Calculated properties

formula, symmetry, case, functional, remark, result, observed
HfMn₂O₆, P3̄1m, -, DFT (PBEsol), not the ground state; without LO-TO splitting, highest Γ-point phonon frequency 761 1/cm, -
GaNbO₄, Cmcm, same cell size and shape as LuNbO₄, DFT (PBEsol), -, theoretical Eg (direct) 2.920 eV, -
Ca₃Zn₂Ga, P4/mmm, (100) in-plane biaxial strain of +0.5%, hybrid DFT (HSE06), -, volume per atom 25.5 Å³/atom, -
gamma-TiCu, P4/nmm, -, hybrid DFT (HSE06), without LO-TO splitting, highest Γ-point phonon frequency 320 1/cm, -
Pb₄GeSn₃, P4̄3m, -, DFT (r2SCAN), -, volume per atom 37.0 Å³/atom, -
Al₄PAsSb₂, I4̄, -, DFT (PBEsol), -, min. optical phonon freq. at Γ (imag. as negative) 76.11 1/cm, -
Zn₂FeH₆, Fm3̄m, -, DFT (PBEsol), -, formation energy 0.01 eV atom⁻¹, -
VCdBr4, C2/m, -, rVV10, -, min. optical phonon freq. at Γ (imag. as negative) 57.44 1/cm, -
MgCd₄S₂Se₃, Imm2, (001) in-plane biaxial strain of -3%, DFT (r2SCAN), -, low-frequency dielectric constant 8.8, -
wurtzite BeS, P63mc, -, DFT (r2SCAN), -, theoretical Eg 4.09 eV, BeS (F-43m): band gap = 5.5 eV
LaCoAs, I41md, -, hybrid DFT (HSE06), -, Voigt–Reuss–Hill shear modulus 57.02 GPa; E_VRH 140.1 GPa; C11 153.7 GPa; C12 47.41 GPa; C13 46.25 GPa; C33 189.9 GPa, -
TaSe₂, R3̄m, "+3% biaxial strain parallel to (0001), zero out-of-plane strain", HISS, -, "near-Fermi-level density of states (DOS, window half-width ≈ 0.2 eV) 0.523 states/eV per atom; Fermi-surface average of vF 5.477 10⁵ m/s", -